First-principles data

r2SCAN+rVV10 run on La4SiBiTe2 (P2/m) finished: interband ε2 (0.5 eV) = 0.69, interband ε2 (0.75 eV) = 0.29, interband ε2 (1 eV) = 1.5, interband ε2 (1.25 eV) = 6.0, interband ε2 (1.5 eV) = 8.7, interband ε2 (2 eV) = 6.8
DFT-r2SCAN run on Zr6CO (R32) finished: absorption of a small sphere in water (400 to 700 nm) = 16 μm²/μm³, absorption of a small sphere in water (700 to 1350 nm) = 5.1 μm²/μm³